First-principles data

The etch step *CoCl + *Cl → CoCl2(g) (the Co is an adatom, and takes Cl from the terrace) on Co(0001) with a terrace Cl density of 1.2 per nm² (0.84 nm^2 surface supercell) was studied in r²SCAN+rVV10, where its cobalt-chlorine distance in the transition-state geometry, for the bond that forms equals 2.76 angstrom, its Co–Cl distance at the saddle point, shorter of two bonds broken by the reaction equals 2.47 angstrom, its Co-Cl distance at the transition state, a bond that the reaction breaks, longer of two equals 2.47 angstrom and its lower-bound estimate of the imaginary harmonic frequency at the transition state equals 58 cm^-1.